Calculated properties

Bi4O4TeS (Cmmm, No. 65) by PBEsol -> formation energy -0.99 eV per atom